S on O's site next to W on Hf's site in monoclinic HfO2 [P21/c] (in its lowest form at each charge) was studied in r²SCAN (remark: the supercell may bias an open shell's anisotropy; not checked against measurements), where its lowest principal value of the force dipole tensor at defect charge q = 0 (positive when it dilates the crystal) equals -5.9 eV, its intermediate eigenvalue of the elastic dipole tensor in charge state 0 (positive for lattice expansion) equals 3.7 eV and its P_1 in the 0 charge state (elastic dipole principal values ordered P_1 ≥ P_2 ≥ P_3, positive for dilatation of the crystal) equals 18.1 eV.

Within DD-r²SCAN, Si_C–H_i in 4H-SiC (most favourable atomic arrangement for each defect charge) (remark: not checked against measurements) is found to have a lowest principal value of the defect elastic dipole, q = +1, Fermi energy at the valence-band maximum (expansion positive) of 20.1 eV, an intermediate principal component of the defect elastic dipole in charge state +1, Fermi energy at the valence-band maximum, positive for a defect that expands the host of 24.1 eV and a maximum eigenvalue of the elastic dipole tensor P_ij for q = +1 and E_F = E_VBM (positive = expansive) of 25.3 eV.

Fe_Sn in tetragonal rutile SnO2 (most favourable atomic arrangement for each defect charge) was studied in DD-r²SCAN (remark: the supercell may bias an open shell's anisotropy; not checked against measurements), where its lowest principal value of the force dipole tensor at defect charge q = 0 (positive when it dilates the crystal) equals -14.2 eV, its intermediate eigenvalue of the elastic dipole tensor in charge state 0 (positive for lattice expansion) equals -7.1 eV and its P_1 in the 0 charge state (elastic dipole principal values ordered P_1 ≥ P_2 ≥ P_3, positive for dilatation of the crystal) equals -4.1 eV.

Zr_Al–H_i in alpha-Al2O3 [R-3c] (most favourable atomic arrangement for each defect charge) was studied in r²SCAN (remark: the pair may not be bound; not checked against measurements), where its lowest principal value of the defect elastic dipole, q = +2, Fermi energy at the valence-band maximum (expansion positive) equals 14.2 eV, its intermediate principal component of the defect elastic dipole in charge state +2, Fermi energy at the valence-band maximum, positive for a defect that expands the host equals 22.3 eV and its maximum eigenvalue of the elastic dipole tensor P_ij for q = +2 and E_F = E_VBM (positive = expansive) equals 43.0 eV.

Ga_Si–Ga_Si in alpha-quartz SiO2 (most favourable atomic arrangement for each defect charge) was studied in r²SCAN (remark: the supercell may bias an open shell's anisotropy; not checked against measurements), where its lowest principal value of the defect elastic dipole, q = -1, Fermi energy at the valence-band maximum (expansion positive) equals 0.9 eV, its intermediate principal component of the defect elastic dipole in charge state -1, Fermi energy at the valence-band maximum, positive for a defect that expands the host equals 3.4 eV and its maximum eigenvalue of the elastic dipole tensor P_ij for q = -1 and E_F = E_VBM (positive = expansive) equals 7.8 eV.